Computed values

Nb2W2S5Se3 [P1], As substituting for Se (site 3 of 3), 1 in 6 by GFN1-xTB (tight binding) -> average DOS within approximately ±0.4 eV of the Fermi level 0.697 states/eV per atom
orthorhombic cobalt nickel silicide Co₃NiSi₂ [Pmn2₁], neutral cobalt antisite on the silicon site (next to 7 Co and 3 Ni), supercell size: 24 atoms by SOGGA -> average DOS within approximately ±0.4 eV of the Fermi level 0.880 states/eV per atom, spin polarization around the Fermi energy -32.79 %, total spin moment per cell 11.16 Bohr magnetons, largest local magnetic moment (spin contribution) 1.864 Bohr magnetons
CaZn3Al [I4mm], Ni substituting for Zn (4-fold site), 1 in 15 by HSE06 -> average DOS within approximately ±0.4 eV of the Fermi level 0.354 states/eV per atom
trigonal Ti₂SiMoC₄ [P3m1] by r²SCAN -> average DOS within approximately ±0.4 eV of the Fermi level 0.373 states/eV per atom
trigonal Ti₂NbSi₃C₆ [P3m1], neutral silicon monovacancy (site 2 of 3), supercell size: 48 atoms by HSE06 -> average DOS within approximately ±0.4 eV of the Fermi level 0.068 states/eV per atom
orthorhombic Sr-Pd-Cu-Sn compound Sr₂PdCu₃Sn₄ [C222], lanthanum substitutional on strontium, 1/6 substitution by PBEsol -> average DOS within approximately ±0.4 eV of the Fermi level 0.448 states/eV per atom
monoclinic Pt-Pd-Cu compound Pt₅PdCu₆ [P2/m] by GAM -> average DOS within approximately ±0.4 eV of the Fermi level 0.909 states/eV per atom
orthorhombic hafnium cobalt silicide Hf₃Co₄Si₄ [Immm], neutral cobalt antisite on the silicon site (6-fold site), supercell size: 33 atoms by HSE06 -> average DOS within approximately ±0.4 eV of the Fermi level 0.418 states/eV per atom